Calculated properties

Calculations on hexagonal CaZnPH(112̄0) [P6₃mc, hexagonal] (7.9 Å thick film) with HSE06 yield an electron affinity of 2.35 eV.
With PBEsol, we obtain for a B dopant on a S site (B(S)) (6-fold site) in hexagonal Nb₃S₄ [P6₃/m, hexagonal] (substitution level 1/16) a density of states within about 0.4 eV of the Fermi level of 0.411 states/eV per atom.
Calculations on orthorhombic Na₃AsS₄ [Pmn2₁, orthorhombic] with AM05 yield a volume of 28.0 Å³ per atom.
Calculations on orthorhombic SrCa₅V₄O₁₄ [Amm2, orthorhombic] with r2SCAN yield a volume of 11.5 Å³ per atom.
With PBEsol, we obtain for rhombohedral MgZn₃Ge₂O₈ [R3̄m, rhombohedral] a computed band gap of 1.63 eV.
Calculations on tetragonal BeCu₂I₄(101) [I4̄2m, tetragonal] (21.0 Å thick film) with r2SCAN yield an ionization potential of 5.39 eV.
With TPSS, we obtain for the neutral Te vacancy (V(Te)) (site 5 of 9) in trigonal InSb₅Te₉ [P3m1, trigonal] (supercell size: 45 atoms, reference: pure elements) (remark: doubtful: it includes the strain energy of another functional's geometry) a defect formation energy of 1.33 eV.
Calculations on an I dopant on a Se site (I(Se)) (next to 4 Cd) in rhombohedral Cd₂ZnS₂Se [R3, rhombohedral] (substitution level 1/4) with HSE06 yield a computed widest gap near the Fermi level of 1.586 eV and a computed gap between filled and empty levels of 0.000 eV.
With PBEsol, we obtain for rhombohedral Al₅B₂N₇ [R3m, rhombohedral] a bulk modulus of 225 GPa.
Calculations on monoclinic RbCo₃O₆ [C2/m, monoclinic] with PBEsol yield a longitudinal speed of sound in a polycrystal of 5.112 km/s, a transverse speed of sound in a polycrystal of 2.711 km/s and an elastic Debye temperature of 380.6 K.
Calculations on tetragonal Nb₂MoSi₂ [P4/mbm, tetragonal] with HSE06 yield a volume of 15.1 Å³ per atom.
Calculations on rhombohedral LaBiO₃(101̄1) [R3̄, rhombohedral] (10.2 Å thick film) with r2SCAN yield a mean distance to the nearest neighbour of 2.137 Å, a distance between the film's outermost nuclei of 9.427 Å and a shortest distance between two atoms of 2.081 Å.
Calculations on a sheet of VSnS4 [P2/c] (1 layer) with rVV10 yield a mean distance to the nearest neighbour of 2.408 Å, a height between the outermost atoms of 2.914 Å, a lattice constant a of 6.070 Å and a lattice constant b of 7.259 Å.
Calculations on the neutral O vacancy (V(O)) (6-fold site) in tetragonal BaCaTa₂O₆ [P4/mmm, tetragonal] (supercell size: 30 atoms, reference: pure elements) with SevenNet-l3i5 (machine-learned potential) (remark: doubtful: a label or description may not fit the structure that was computed) yield a defect formation energy of 5.99 eV.
With HSE06, we obtain for monoclinic CaZn₃Ge₂(100) [C2/m, monoclinic] (21.5 Å thick film) a work function of 4.14 eV.
With rVV10, we obtain for tetragonal Y₃PdCu₂(110) [P4/mmm, tetragonal] (4.9 Å thick film) a work function of 3.32 eV.
With r²SCAN+D4, we obtain for monoclinic In₃SbTe₆ [Pm, monoclinic] (remark: doubtful: it includes the strain energy of another functional's geometry) an energy of mixing from In2Te3 and Sb2Te3 in the R-3m structure of -11.29 meV/atom.
Calculations on tetragonal Sr₄BiTe₂Br(100) [I4/mmm, tetragonal] (16.4 Å thick film) with AM05 yield an ionization potential of 3.23 eV.
With LDA, we obtain for an ultrathin sheet of monoclinic ZnMoF₆ [C2/m, monoclinic] (number of layers: 2) a net moment of 0.25 μB per atom.
With HSE06, we obtain for orthorhombic TlPbBr₃(100) [Cmcm, orthorhombic] (8.7 Å thick film) an ionization potential of 6.53 eV.
With HISS, we obtain for a Mn dopant on a vanadium site (Mn(V)) (next to 1 Al, 7 Cr and 6 V) in monoclinic V₆Cr₅Al [C2/m, monoclinic] (substitution level 1/12) a density of states within about 0.4 eV of the Fermi level of 0.501 states/eV per atom.
With HISS, we obtain for a (101̄0)-oriented film of La₆GaSb₂ (roughly 15 angstroms thick, using the ordered phase's crystallographic axes, outermost lanthanum atoms replaced by lutetium) a density of states within about 0.2 eV of the Fermi level of 0.978 states/eV per atom.
With r2SCAN, we obtain for Hg7ZnAsTe7 [Cm] (middle pair) a lattice constant a of 15.72 Å, a lattice constant b of 9.069 Å, a lattice constant c of 15.88 Å and a shortest distance between the two As atoms of 6.247 Å.
Calculations on monoclinic Zr₃Au₂Zn₄ [C2/m, monoclinic] with HSE06 (remark: doubtful: it includes the strain energy of another functional's geometry) yield an energy of formation of -0.41 eV per atom.